DFT results

When KGaGeS$_4$ (space group No. 82) is calculated with optB88-vdW, the atomic volume is 25.8 Å³/atom.
When GeB$_2$ZrS$_3$O$_3$ (space group No. 1) is calculated with HSE06, the formation energy is -1.62 eV atom⁻¹.
We ran PBEsol on AgIn$_4$AlSe$_8$ (space group No. 111) and found that its lowest Γ-point phonon frequency excluding acoustic modes (imaginary reported as negative) is 34.26 cm-1.
When P$_4$Te$_3$ (space group No. 166) is calculated with mTASK, the mean density of states in a window of roughly ±0.2 eV centred on E$_F$ is 0.149 states/eV per atom.
When Ga$_4$NAs$_2$Bi (space group No. 121) is calculated with PET-OMat-S (machine-learned potential), the c$_{44}$ is 52.53 GPa, the polycrystalline Poisson's ratio ν (Hill average) is 0.251, the polycrystalline P-wave velocity is 4.363 km s⁻¹, the speed of sound (shear waves, polycrystal) is 2.515 km s⁻¹ and the θ$_D$^el is 297.8 K.
We ran MS-PBEl on MgZn$_2$SeTe$_2$ (space group No. 156) (+3.6% uniaxial strain along [0001]) and found that its strain-induced change in total energy is 6.888 meV per atom and its uniaxial stress (tension positive) is 2.291 GPa.
We ran LDA on Sc$_2$SbS (space group No. 187) and found that its lowest Γ-point phonon frequency excluding acoustic modes (imaginary reported as negative) is 168.1 cm-1.
We ran r²SCAN on Li$_2$In$_2$STe$_3$ (space group No. 5) and found that its lattice parameter a is 13.64 Å, its b-axis lattice constant is 6.369 Å, its unit-cell edge length c is 6.233 Å, its density is 4.495 g/cm^3, its ⟨d$_{NN}$⟩ is 2.586 Å and its conventional-cell β is 116.0 deg.